Simulation summary

* monoclinic Y₃Cu₄Zn₂ in C2/m, no. 12: BEEF-vdW DOS near E_F (about ±0.2 eV) 0.742 states/eV per atom
* tetragonal Mg₄ScZn₅ in P4/mmm, no. 123, (110) slab, thickness t = 9.2 Å: GAM DOS near E_F (about ±0.2 eV) 0.486 states/eV per atom
* tetragonal TaWMoSi₆ in I4mm, no. 107, (110) slab, thickness t = 9.1 Å: MS-B86bl (remark: doubtful) DOS near E_F (about ±0.2 eV) 0.484 states/eV per atom
* rhombohedral VCo₃ in R-3m, no. 166, (0001) slab, thickness t = 19.9 Å: PBEsol (remark: doubtful) DOS near E_F (about ±0.2 eV) 0.906 states/eV per atom, spin polarisation near the Fermi level -20.52 %, maximum local spin moment 1.214 Bohr magnetons
* orthorhombic CoNi₂Te₂ in Ibam, no. 72: r2SCAN+rVV10 DOS near E_F (about ±0.2 eV) 0.498 states/eV per atom
* cubic ordered LaIn₀.₅Ga₀.₅ in Fm-3m, no. 225: PBEsol DOS near E_F (about ±0.2 eV) 0.656 states/eV per atom, mean Fermi speed 3.144 10⁵ m/s, arithmetic mean of the Voigt and Reuss shear moduli 24.55 GPa, E_Hill 64.25 GPa, C11 71.94 GPa, C12 47.96 GPa
* Au5In2Sb2 in P-3m1: r2SCAN+rVV10 DOS near E_F (about ±0.2 eV) 0.407 states/eV per atom
* orthorhombic Sn₃Si₆C in Imm2, no. 44, (100) slab, thickness t = 7.8 Å: LDA DOS near E_F (about ±0.2 eV) 0.197 states/eV per atom
* Ru₂Co₅, (0001)-oriented film, approximately 14 Å thick, {111} in cubic notation: LDA DOS near E_F (about ±0.2 eV) 1.493 states/eV per atom, spin polarisation near the Fermi level -33.34 %, maximum local spin moment 1.648 Bohr magnetons
* tetragonal Ta₅Te₂ in I4/mmm, no. 139: r2SCAN+D3(BJ)-ATM DOS near E_F (about ±0.2 eV) 0.612 states/eV per atom
* orthorhombic FePt₃Ni₄ in Immm, no. 71, (010) slab, thickness t = 9.4 Å: r2SCAN DOS near E_F (about ±0.2 eV) 0.861 states/eV per atom, maximum local spin moment 3.540 Bohr magnetons
* monoclinic NbWTe₄ in Cm, no. 8, freestanding sheet, 1L: vdW-DF2 DOS near E_F (about ±0.2 eV) 0.702 states/eV per atom
* monoclinic MgNi₆In₅ in C2/m, no. 12, (100) slab, thickness t = 19.6 Å: LDA DOS near E_F (about ±0.2 eV) 0.556 states/eV per atom
* monoclinic IrTe₅ in C2/m, no. 12, (010) slab, thickness t = 6.1 Å: MS1 DOS near E_F (about ±0.2 eV) 0.547 states/eV per atom
* orthorhombic SnGeTe₃ in Ima2, no. 46, (010) slab, thickness t = 18.9 Å: HSE06 (remark: doubtful) DOS near E_F (about ±0.2 eV) 0.148 states/eV per atom
* rhombohedral Ni₃S₂ (nickel subsulphide) in R32, no. 155, (0001) slab, thickness t = 9.3 Å: LDA DOS near E_F (about ±0.2 eV) 0.894 states/eV per atom
* tetragonal Ag₂Cu₅ in I4/mmm, no. 139, (100) slab, thickness t = 5.5 Å: HSE06 DOS near E_F (about ±0.2 eV) 0.294 states/eV per atom
* tetragonal SrCa₂Au in P4mm, no. 99, (110) slab, thickness t = 8.0 Å: HSE06 DOS near E_F (about ±0.2 eV) 0.737 states/eV per atom
* tetragonal CaLa in P4/nmm, no. 129: r2SCAN DOS near E_F (about ±0.2 eV) 1.290 states/eV per atom
* marcasite-type NiSe2 in Pnnm: PBEsol DOS near E_F (about ±0.2 eV) 0.591 states/eV per atom
* Ta7Cr6 in R-3m, (10-11) surface, 4.2 Å film: r2SCAN+rVV10 DOS near E_F (about ±0.2 eV) 1.222 states/eV per atom
* YRuSb2 in P4/nmm, (100) surface, 13.0 Å film: HSE06 DOS near E_F (about ±0.2 eV) 0.309 states/eV per atom
* La₆In₂Sb, (10-10)-oriented film, thickness ≈ 8 Å, indices referred to the ordered cell, Al substituted for the outermost In: r2SCAN DOS near E_F (about ±0.2 eV) 1.510 states/eV per atom
* rhombohedral PtCu₃ in R-3m, no. 166, (11-20) slab, thickness t = 6.6 Å: r2SCAN+D3(BJ)-ATM (remark: doubtful: the k-mesh, or the interpolation on it, may be too coarse) DOS near E_F (about ±0.2 eV) 0.477 states/eV per atom